| compound | space group | case | theory | result |
|---|---|---|---|---|
| orthorhombic Cu8GeS6 | - | - | DFT-r2SCAN | C11 123 GPa; C12 57.0 GPa; C13 68.6 GPa; C22 87.7 GPa; C23 51.2 GPa; C33 82.8 GPa |
| La6Si2ON | Fm-3m | - | DFT-r2SCAN | average net Bader charge per La atom 1.23 e; average net Bader charge per Si atom -2.01 e; average net Bader charge per O atom -1.48 e; average net Bader charge per N atom -1.86 e |
| orthorhombic Sr3Pd2P3 | Cmcm | - | DFT-r2SCAN | product of resistivity and electron mean free path along the least favourable axis 88.1 ×10⁻¹⁶ Ω m² |
| tetragonal Ba2AuBi5 | I4mm | - | r²SCAN+rVV10 | enthalpy of formation -0.5 eV/atom |
| tetragonal Ba2Pt4Ga3Sn | P-4m2 | - | DFT-r2SCAN | atomic volume 22 Å3/atom |
| monoclinic Cs2SnW3O12 | C2 | - | DFT-r2SCAN | energy separation between the two highest valence bands 0.02 eV |
| tetragonal MgPt2Al9 | I4_1/amd | - | DFT-r2SCAN | product of resistivity and electron mean free path along the least favourable axis 32.8 ×10⁻¹⁶ Ω m² |
| Y3InAl3 | C2/m | - | DFT-r2SCAN | average net Bader charge per Y atom 1.48 e; average net Bader charge per In atom -1.53 e; average net Bader charge per Al atom -0.97 e |
| LiBa4Pu3O12 | C2/m | - | DFT-r2SCAN | VB effective density of states at room temperature 8.3e+19 per cm³; separation of the two highest valence bands in the VBM spin channel 0.19 eV; magnitude of the VBM offset between spin channels 0.19 eV |
| SrHF | Pnma | - | DFT-HSE06 | calculated E_gap 4.9 eV |
| hexagonal Co2SbTe | P-6m2 | - | DFT-r2SCAN | modulus of elasticity in shear 51.6 GPa; E-modulus 129 GPa; Poisson's ratio (μ) 0.25; calculated density 8.34 g/cm^3; bulk modulus 86.8 GPa; Ranganathan–Ostoja-Starzewski anisotropy index 0.02 |
| rhombohedral YAu3Zn3 | R-3 | - | DFT-r2SCAN | Re(ε) at 633 nm -2.9; imaginary permittivity ε″ at 633 nm 27 |
| hexagonal AgAu6Sn | P-6m2 | 119Sn Mössbauer spectrum | DFT-r2SCAN | Sn isomer shift δ (vs. CaSnO3 or SnO2) 2.08 mm/s; Sn quadrupole splitting -0.35 mm/s; main component V_zz of the EFG tensor at Sn 4.23 ×10²¹ V/m²; EFG asymmetry parameter η at the Sn site 0.00 |
| NaCeVF6 | P-31c | - | r²SCAN+U | CB1–CB2 separation within the CBM spin channel 0.00 eV; density-of-states mass m_d* for holes 49 m_e; VB effective density of states at room temperature 8.5e+21 per cm³; separation of the two highest valence bands in the VBM spin channel 0.01 eV |
| triclinic C16H24CoN2O14S2 | P-1 | - | r²SCAN+rVV10 | n-type DOS effective mass 5.4 m_e; conduction-band effective DOS at room temperature 3.2e+20 per cm³; CB1–CB2 separation within the CBM spin channel 0.23 eV; E_CBM(opposite spin) − E_CBM 0.00 eV; density-of-states mass m_d* for holes 15 m_e; VB effective density of states at room temperature 1.4e+21 per cm³ |
| Sc3SnS6 | R-3 | - | DFT-r2SCAN | C15 4.1 GPa |